Calculated properties

When Sr2CoZnO2Se2 (space group P3m1) is calculated with HSE06 hybrid DFT, the highest spin moment of any atom is 2.576 μ_B.